Computed values

According to PBEsol, the (11-20) surface of NbP (space group P-6m2) (8.2 Å film) has a workfunction of 4.10 eV.

At the PBEsol level, RhPb₂ (101) (space group #140) (11.0 Å film) shows a workfunction of 4.08 eV.